Calculated properties

With r²SCAN with HSE06 band edges, we obtain for ScSi on Cd2SeTe(001) (remark: this method failed a lab check: a barrier's change between two contacts on one III–V crystal; this method failed a lab check: a barrier's change between two nitrides or other such compounds on Si or Ge) a ΦBn of -0.201 eV and a ΦBp of 1.30 eV.
With r²SCAN+rVV10 with HSE06 band edges, we obtain for P63/mmc Zn(0001) on Cm AlGa3N4(010) [wurtzite (11-20)] (remark: this method failed a lab check: a barrier's change between two metals on one substrate) a ΦBn of 1.41 eV and a ΦBp of 2.32 eV.
Calculations on In(101) (I4/mmm)/SrBi2O4(100) (C2/m) with r²SCAN+rVV10 with HSE06 band edges (remark: this method failed a lab check: a barrier's change between two metals on one substrate) yield a ΦBn of 1.11 eV and a ΦBp of 2.43 eV.
With r²SCAN+rVV10 with HSE06 band edges, we obtain for TaN(10-10) (P-62m)/MgO(100) (Fm-3m), fit 2 (remark: this method failed a lab check: a barrier's change between two metals on one substrate) a ΦBn of 2.46 eV.
With r²SCAN+rVV10 with HSE06 band edges, we obtain for Al(001) on MgF2(100) (rutile structure) a ΦBn of 2.61 eV.
Calculations on the BaO-terminated cubic perovskite-structured BaZrO3(001)–Cu(001) interface with r²SCAN+rVV10 with HSE06 band edges yield a ΦBn of 1.40 eV.
Calculations on InP(110) with a Li overlayer with r²SCAN with HSE06 band edges (remark: this method failed a lab check: a barrier's change between two contacts on one III–V crystal; this method failed a lab check: a barrier's change between two nitrides or other such compounds on Si or Ge) yield a ΦBn of -0.727 eV and a ΦBp of 2.06 eV.
With r²SCAN with HSE06 band edges, we obtain for AlAs(001) with a Hf overlayer (remark: this method failed a lab check: a barrier's change between two contacts on one III–V crystal; this method failed a lab check: a barrier's change between two nitrides or other such compounds on Si or Ge) a ΦBn of 0.662 eV and a ΦBp of 1.33 eV.
Calculations on the Al2O3(0001) (corundum type)–Au(001) interface with r²SCAN+rVV10 with HSE06 band edges yield a ΦBn of 5.81 eV. Measurements on Au on Al2O3 (amorphous) find a Schottky barrier for electrons of 4.1 eV (ALD film on (100) Si, not crystallized, internal photoemission).
Calculations on Co(100) (Fm-3m)/SrO(100) (Fm-3m) with r²SCAN+rVV10 with HSE06 band edges (remark: this method failed a lab check: a barrier's change between two metals on one substrate) yield a ΦBn of 1.84 eV and a ΦBp of 2.94 eV.
With r²SCAN with HSE06 band edges, we obtain for HfSi2 on AlGaAs2(001) (remark: this method failed a lab check: a barrier's change between two contacts on one III–V crystal; this method failed a lab check: a barrier's change between two nitrides or other such compounds on Si or Ge) a ΦBn of 1.01 eV and a ΦBp of 0.731 eV.
With r²SCAN+rVV10 with HSE06 band edges, we obtain for SrSn(010) (Cmcm)/KN3(101) (I4/mcm) (remark: this method failed a lab check: a barrier's change between two metals on one substrate) a ΦBn of 1.38 eV and a ΦBp of 4.14 eV.
Calculations on P41212 Ti5Si4(101) on F-43m AgI(110) with r²SCAN+rVV10 with HSE06 band edges (remark: this method failed a lab check: a barrier's change between two metals on one substrate) yield a ΦBn of 0.633 eV and a ΦBp of 1.64 eV.
With r²SCAN+rVV10 with HSE06 band edges, we obtain for the Al2O3(11−20) (corundum type)–Ni(111) interface a ΦBn of 3.41 eV. Experiment gives Ni on Al2O3 (amorphous) a Schottky barrier for electrons of 3.5 eV (ALD film on (100) Si, not crystallized, internal photoemission).
With r²SCAN+rVV10 with HSE06 band edges, we obtain for Ta(100) (Im-3m)/MgSc2S4(100) (Fd-3m) (remark: this method failed a lab check: a barrier's change between two metals on one substrate) a ΦBn of 0.178 eV and a ΦBp of 2.43 eV.
Calculations on Ir(111) on SiO2(100) (rutile structure) with r²SCAN+rVV10 with HSE06 band edges yield a ΦBn of 3.27 eV.
With r²SCAN+rVV10 with HSE06 band edges, we obtain for HfSi2(010) (Cmcm)/Cu2ZnGeSe4(001) (I-42m) (remark: this method failed a lab check: a barrier's change between two metals on one substrate) a ΦBn of 0.314 eV and a ΦBp of 0.481 eV.
With r²SCAN+rVV10 with HSE06 band edges, we obtain for YCo5(10-10) (P6/mmm)/Ag2BaGeS4(110) (I-42m) (remark: this method failed a lab check: a barrier's change between two metals on one substrate) a ΦBn of 0.200 eV and a ΦBp of 1.43 eV.
Calculations on Mg(0001) (P6_3/mmc)/GaS(0001) (P6_3/mmc) with r²SCAN+rVV10 with HSE06 band edges (remark: this method failed a lab check: a barrier's change between two metals on one substrate) yield a ΦBn of 0.282 eV and a ΦBp of 2.00 eV.
With r²SCAN+rVV10 with HSE06 band edges, we obtain for Bi(01-12) (R-3m)/TaON(11-1) (P2_1/c) (remark: this method failed a lab check: a barrier's change between two metals on one substrate) a ΦBn of 0.439 eV and a ΦBp of 2.64 eV.
Calculations on ZrSiS(001) (P4/nmm)/Ge2As2Te5(0001) (P-3m1), fit 2 with r²SCAN+rVV10 with HSE06 band edges (remark: this method failed a lab check: a barrier's change between two metals on one substrate) yield a ΦBn of 0.237 eV and a ΦBp of 0.215 eV.
Calculations on VB2(10-11) (P6/mmm)/Cu2HgSiS4(010) (Pmn2_1), fit 2 with r²SCAN+rVV10 with HSE06 band edges (remark: this method failed a lab check: a barrier's change between two metals on one substrate) yield a ΦBn of 0.722 eV and a ΦBp of 0.918 eV.
With r²SCAN with HSE06 band edges, we obtain for Si(111) with a ScSi overlayer, with P segregation (remark: this method failed a lab check: a barrier's change on adding atoms) a ΦBn of 0.339 eV and a ΦBp of 0.780 eV.
Calculations on NbN(10-11) (P-6m2)/NbBO4(100) (I4_1/amd) with r²SCAN+rVV10 with HSE06 band edges (remark: this method failed a lab check: a barrier's change between two metals on one substrate) yield a ΦBn of 0.523 eV and a ΦBp of 3.78 eV.